Sn on Ru's site in amorphous Ru70Ta30, mean over sites by PBEsol on r2SCAN geometries (remark: the same calculation in r2SCAN missed its lab check; a learned potential made the glass; other atoms move most in some hops; sites were chosen for an easy hop of the host's atom) -> activation energy of the vacancy hop relative to Ru's own (barrier difference less binding) -1.00 eV
Na-for-Ru substitution in amorphous Ru50Ti50, averaged over the different sites by r2SCAN meta-GGA (remark: this method missed its lab check; a learned potential made the glass; some hops end in hardly any well; only 1 site gave a value; sites were chosen for an easy hop of the host's atom) -> activation energy of the vacancy hop relative to Ru's own (barrier difference less binding) -0.70 eV
In-for-Ru substitution in amorphous Ru72B28, averaged over the different sites by PBEsol on r2SCAN geometries (remark: the same calculation in r2SCAN missed its lab check; a learned potential made the glass; some hops differ from the host atom's; only 1 site gave a value; sites were chosen for an easy hop of the host's atom) -> activation energy of the vacancy hop relative to Ru's own (barrier difference less binding) -1.61 eV
Sb-for-Ru substitution in amorphous Ru72B28, averaged over the different sites by PBEsol on r2SCAN geometries (remark: the same calculation in r2SCAN missed its lab check; a learned potential made the glass; some hops differ from the host atom's; only 1 site gave a value; sites were chosen for an easy hop of the host's atom) -> activation energy of the vacancy hop relative to Ru's own (barrier difference less binding) -1.54 eV